Crystal; Symmetry; Case; Theory; Remark; Result
amorphous HfO2 with a surface OH density of 6.7 nm⁻²; -; "surface Hf atom (bonded to 6 O, and to N of the adsorbate; 3.2 Å below the adsorbate-free surface's top heavy atom) beside intact adsorbed imidazole, adsorption density 0.84 nm⁻²"; HSE06 ΔSCF on r2SCAN+rVV10 geometries; "its lab check passed, but had no case like this; one small patch, and a learned potential made the glass; less sure for a transition metal in a compound"; Hf 4f7/2 binding energy shift relative to the substrate peak 0.26 eV
vapor-phase conversion of SiHCl3 and SiH3 into SiHCl2 and SiH3Cl by an abstraction mechanism; -; -; ωB97X-D3(BJ); -; "length of the reacting Si–Cl bond in the first reactant 2.03 Å; Mayer bond order of the reacting Si-Cl bond in the first reactant 1.22; Hirshfeld stockholder charge of the first reactant's silicon atom 0.35 e"
the gas-phase dissociative ionization e⁻ + GaMe2(OSiH3) → GaMe(OSiH3)⁺ + CH3 + 2 e⁻; -; -; B2GP-PLYP-D3(BJ)//ωB97X-D3(BJ); not checked against measurements; reaction threshold energy from thermochemistry at 0 K 9.71 eV
β-PbLi; -; -; RPBE; "not checked against measurements; the lattice has imaginary phonons at 295 K in one or more functionals"; "ballistic conductance per unit area across the (001) plane 0.735 ×10¹⁵ S/m²; ballistic conductance per unit area across the (110) plane 0.848 ×10¹⁵ S/m²; ballistic conductance per unit area across the (111) plane 0.927 ×10¹⁵ S/m²; ballistic conductance per area, mean over all planes 0.839 ×10¹⁵ S/m²"
reactant complex of the gas-phase ligand exchange Nb((CH3)3CN)(N(CH3)2)3 + AlH3 → NbH((CH3)3CN)(N(CH3)2)2 + AlH2(N(CH3)2); -; 2S+1 = 1; PBE0-D3(BJ)//ωB97X-D3(BJ); not checked against measurements; relative enthalpy ΔH at 298 K (isolated reactants taken as zero) -161.2 kJ mol⁻¹
C2H5 adsorbed on Si-terminated PtSi(011) (axes b < a < c); -; -; rev-vdW-DF2; -; "shortest adsorbate-to-substrate C–Si bond distance 1.89 Å; intramolecular C–H bond length of the adsorbed species 1.10 Å; C-C bond length of the adsorbed species 1.53 Å"
p(2×1)-O/Mo(110) (0.5 ML, threefold hollow); -; "surface Mo atom (bonded to O and 10 Mo, and to N of the adsorbate; 0.9 Å below the adsorbate-free surface's top heavy atom; one of 2 alike) beside reacted Hf(NMe2)4 (split into C6H18HfN3 (on Mo and O) and C2H6N (on Mo)), adsorption density 0.89 nm⁻²"; r2SCAN+rVV10; other products may be lower; "molybdenum–oxygen bond length 2.18 Å; minimum bond distance r_min(Mo–Mo) 2.56 Å; longest Mo–Mo bond length 3.35 Å; bond length between surface Mo and adsorbate N 2.41 Å"
In-Ga-Zn oxide (amorphous, 1:1:2 metal atomic ratio); -; "Zn atom (neighbours O at 1.93, 1.94 and 2.23 Å; nearest metal Zn at 2.61 Å; 1.74 Å from the defect) with the most spin in its sphere at an O vacancy (charge +1; the missing O was bonded to 1 In, 1 Ga and 2 Zn; nearest metals Zn at 1.7 Å, Zn at 2.0 Å, In at 2.3 Å, Ga at 2.9 Å and Ga at 3.7 Å)"; r2SCAN meta-GGA; "a learned potential made the glass; this form is never the stable one in HSE06"; "s contribution to the local spin moment in the PAW sphere 0.076 electrons; α minus β p-electron population in the atom's PAW sphere 0.064 electrons; d component of the site-projected spin magnetisation (PAW sphere) 0.005 electrons"
the reaction cyclo[C(C(CH2)(CH3))CHCHC(CH3)CHCH]* → cyclo[C(C(CH2)2)CHCHC(CH3)CHCH]* + H* on Ru(10-15); -; -; harmonic transition-state theory on rev-vdW-DF2; this method missed its lab check on barriers; "log10(k1/s⁻¹), forward step, T = 200 °C 10.5; log10(k1/s⁻¹), forward step, T = 300 °C 10.9; log10(k1/s⁻¹), forward step, T = 400 °C 11.2; log10 of the backward rate constant in site⁻¹ s⁻¹ at 300 °C and unit coverages 6.2; log10 of the fraction of gas-phase collisions with the surface that lead to reaction at 300 °C 0.0"
dissociative electron capture by gaseous ReO(NH2) to give Re(NH2)⁻ and atomic oxygen; -; -; B2GP-PLYP-D3(BJ)//ωB97X-D3(BJ); "not checked against measurements; a structure keeps a stray imaginary mode"; reaction threshold energy from thermochemistry at 0 K 6.33 eV
p(2×2)-O/Ir(111) (0.25 ML, fcc hollow); -; "Hf atom (in HfI3; bonded to 3 I, and to 2 O and 2 Ir of the surface) of reacted HfI4 (split into HfI3 (on Ir and O) and I (on Ir)), adsorption density 0.98 nm⁻²"; RPBE ΔSCF on r2SCAN+rVV10 geometries; "its lab check passed, but had no case like this; its calibration, in a metal, may not carry over; other products may be lower; less sure for a transition metal in a compound"; Hf 4f7/2 binding energy (referenced to the Fermi level, calibrated to one measured line) 15.20 eV
a free-standing (010) film of 2 cation layers cut from antipolar orthorhombic (Pbca) ZrO2; -; indexed on a 10.1 × 5.3 × 5.1 Å cell, bare; one-shot HSE06 on r2SCAN+rVV10 orbitals and geometries; not checked against measurements; parent bulk phase energy with the monoclinic (P21/c) bulk set to zero 54.5 meV per cation
amorphous WO3 with 4.1 OH/nm² (model of the native oxide on W); -; inhibitor layer of acetic acid (bound by AcOH + OH* → C2H3O2* + H2O), simulation cell cross-section 1.46 nm²; r2SCAN+rVV10; "this method missed its lab check on layers' densities and losses; one patch of a glass that a learned potential made"; "reaction energy per additional molecule on increasing the coverage from 0 to 0.7 nm⁻² -0.18 eV; reaction energy per additional molecule on increasing the coverage from 0.7 to 1.4 nm⁻² 0.02 eV; reaction energy per additional molecule on increasing the coverage from 1.4 to 2 nm⁻² 0.05 eV; reaction energy per additional molecule on increasing the coverage from 2 to 2.7 nm⁻² 0.17 eV"
the aqueous equilibrium [MoO3(OH)]⁻ + C4H6O6 ⇌ [MoO2(C4H4O6)(OH)(H2O)]⁻; -; ligand, in any protonation state: L-tartrate; r2SCAN-D4/SMD//B3LYP-D4 with no outer waters; not checked against measurements, and ωB97M-V/SMD's mean absolute error on binding constants is 8.1 log units; log K value for the reaction at 25 °C 4.2
gas-phase dissociative ionization e⁻ + BCl2(StBu) → BCl2⁺ + StBu + 2 e⁻; -; -; PBE0-D3(BJ)//ωB97X-D3(BJ); not checked against measurements; reaction threshold energy from thermochemistry at 0 K 11.77 eV
a single Al adatom on Al(100); -; -; transition-state theory on PBEsol with r2SCAN+rVV10's prefactor; "the same calculation in r2SCAN+rVV10 missed its lab check on barriers; the prefactor is assumed, and may be tenfold off; only a scale, as the barrier is under 3 kT"; surface exchange rate per path for the adatom at 400 °C 4.7e+11 s⁻¹
4H-SiC; -; Au interstitial, lowest-energy structure taken separately for each charge; HSE06 hybrid DFT; not checked against measurements; "formation energy change ΔE_form at the VBM for defect charge +2 and a -1.5% hydrostatic change in cell volume 379 meV; formation energy change ΔE_form at the VBM for defect charge +2 and a +1.5% hydrostatic change in cell volume -367 meV; ΔE_form (-2% biaxial strain, (001) plane, q = +2, EF at VBM) 993 meV; ΔE_form (+2% biaxial strain, (001) plane, q = +2, EF at VBM) -718 meV; formation enthalpy change of the defect in charge state +2 with uniaxial loading along [100] to -1% strain, preferred orientation, Fermi energy at the valence-band edge 284 meV; formation enthalpy change of the defect in charge state +2 with uniaxial loading along [100] to +1% strain, preferred orientation, Fermi energy at the valence-band edge -112 meV"
bare Si(100), with buckled dimers (p(2×2)); -; Ge2H6 adsorbed, 1.18 nm² cell; HSE06-D3(BJ)//r2SCAN+rVV10; not checked against measurements; energy change on adsorption of the intact molecule (negative if bound) -0.92 eV
cubic AlRu; Pm-3m; Al-rich by 0.2 at.%; RPBE + dilute-defect thermodynamics; "the same calculation in r2SCAN missed its lab check on diffusion in compounds; uses lower magnetic states in which it wasn't relaxed"; "effective activation energy for Al vacancy-mediated diffusion at 300 °C (formation + migration) 5.43 eV; effective activation energy for Ru vacancy-mediated diffusion at 300 °C (formation + migration) 2.85 eV; Q_eff (300 °C, Al antisite-vacancy pair, formation + migration) 2.92 eV; Q_eff (300 °C, Ru antisite-vacancy pair, formation + migration) 6.98 eV; effective activation energy for diffusion via the Ru interstitial at 300 °C (formation + migration) 5.62 eV"
gas-phase reaction BH3(NHMe2) → BH3 + HNMe2; -; -; r2SCAN-D4//PBE0-D3(BJ); this method missed its lab check; reaction enthalpy for bond cleavage at 298 K 159.3 kJ mol⁻¹
surface dissociation step HCHO* + * → HCO* + H* on Hf/N-terminated HfN(100); -; -; harmonic transition-state theory on r2SCAN+rVV10//rev-vdW-DF2; "the same calculation in rev-vdW-DF2 missed its lab check on barriers; the program warned about an electronic state"; "log10(k1/s⁻¹), forward step, T = 200 °C 2.4; log10(k1/s⁻¹), forward step, T = 300 °C 4.2; log10(k1/s⁻¹), forward step, T = 400 °C 5.6; log10 of the backward rate constant in site⁻¹ s⁻¹ at 300 °C and unit coverages 8.0; log10 of the fraction of gas-phase collisions with the surface that lead to reaction at 300 °C 0.0"
single Hf atom on free-standing ML 1H-MoSe2 with one empty Se column; -; -; RPBE on r2SCAN+rVV10 geometries; the same calculation in r2SCAN+rVV10 missed its lab check; "adsorption energy at the most stable site, relative to the isolated atom (positive = bound) 5.17 eV; relative energy of the permeation transition state (reference: isolated atom) -2.83 eV; most favourable site energy, adatom on the perfect sheet taken as zero -3.70 eV; relative energy of the pass-through transition state (zero: adatom on pristine sheet) -1.36 eV"
[Cu(C2H3O2)2]⁻(aq); -; "linear, singlet, ligand bound by 2 carboxyl O; ligand, in any protonation state: acetate"; B3LYP-D4/C-PCM with 12 explicit outer waters; -; "mean copper–carboxyl oxygen bond length 1.885 Å; total number of HBs donated to the outer solvating waters 0.00; no. of H-bonds accepted from outer H₂O 6"
gas-phase reaction e + BO(OH) → B(OH) + O⁺ + 2e; -; -; r2SCAN-D4//ωB97X-D3(BJ); not checked against measurements; reaction threshold energy from thermochemistry at 0 K 21.55 eV